{"formula": "bare (100)-oriented TiN surface", "case": "ordered monolayer of the thiol C11H22S (R-SH → RS* + ½ H2, R = undec-10-enyl), areal density 3.74 nm⁻², 1-molecule supercell", "xc": "rev-vdW-DF2", "remark": "this kind of calculation missed its lab check; such tilts were far too large", "tilt of the tails from the surface normal [degrees]": 53}
{"formula": "CHCHC(CC)CC adsorbed on RuAl(110) exposing both Al and Ru atoms", "xc": "rev-vdW-DF2", "remark": "this method missed its lab check", "formation energy (against CH4(g) and H2(g)) [eV]": 9.48}
{"formula": "wurtzite AlN", "case": "substitutional Mg impurity at the Al site neighboring a substitutional Zn impurity at the Al site, charge -1, spin 1/2, about Cs symmetry, nucleus: N with 2 Al at 1.86 Å, 1 Mg at 2.05 Å and 1 Zn at 2.11 Å, with the most spin", "xc": "HSE06", "net p spin on the atom (in its PAW sphere) [electrons]": 0.424}
{"formula": "carbon substituting for oxygen together with added hydrogen near the amorphous SiO2/amorphous InGaZnO4 interface", "case": "a-InGaZnO4 side of interface 2, d = 2.5 Å", "xc": "HSE06", "remark": "one site in one model; a metastable level; includes a wider rearrangement of the stack; its depth differs with its charge; this method missed its lab check", "transition level above valence band of amorphous InGaZnO4 (0/-1) [eV]": 1.50}